1. Cl2 I1 Y2 (C2/m): r²SCAN+rVV10 mean atomic volume 28.8 Å^3/atom